Computed values

- rhombohedral Li8PuS6 in R-3: r2SCAN shifted to the HSE06 gap computed onset above band gap 0.11 eV, onset of direct absorption at 10 per μm 3.03 eV, direct absorption at 589 nm 0.00 per μm, efficiency of an ideal solar cell 0.5 μm thick by direct absorption 16.1 %
- tetragonal La2Au3ZnSn4 in P-4m2: r²SCAN quadrupole coupling size (Zn) 12.8 MHz, highest NQR line (Zn) 3.83 MHz